Calculated properties

| Formula | System | Method | Remark | Quadrupole coupling C_Q of ¹⁷O [MHz] | Field-gradient asymmetry η |
|---|---|---|---|---|---|
| low-density amorphous structure of InGaZnO4 at 4.75 grams per cubic centimetre | O atom (bonded to 2 In, 1 Ga and 1 Zn; 3.42 Å from the defect) at an O vacancy (charge 0; the missing O was bonded to 1 In and 2 Ga; nearest metals Ga at 1.5 Å, In at 1.9 Å, Ga at 2.7 Å, Zn at 3.2 Å and Zn at 3.3 Å) | r2SCAN | such values missed their lab check; a learned potential made the glass | 3.84 | 0.80 |